Simulation summary

Within r²SCAN, monoclinic Y3CuSe2 (space group No. 12) is found to have an interband ε2 (3 eV) of 5.4 and an interband ε2 (5 eV) of 5.7. Within r2SCAN+U+rVV10, francisite-type BiCu3O2(SeO3)2Br is found to have a mean field temperature of 55 K and a Curie Weiss temperature of 55 K. Within r²SCAN, orthorhombic TiRhIrCu (space group No. 47) is found to have a reflectance (450 nm) of 67 %, a reflectance (550 nm) of 66 %, a reflectance (633 nm) of 62 % and a reflectance (650 nm) of 62 %. CaPdAl (space group Pnma) was studied in r²SCAN, where its mean Bader charge (Ca) equals 1.35 e, its mean Bader charge (Pd) equals -2.28 e and its mean Bader charge (Al) equals 0.93 e.